Simulation summary

| compound | space group | case | theory | remark | ω_max(Γ) [cm^-1] |
|---|---|---|---|---|---|
| Ti5Te | Cmmm | at 8 GPa | DFT-PBEsol | without LO-TO splitting | 285 |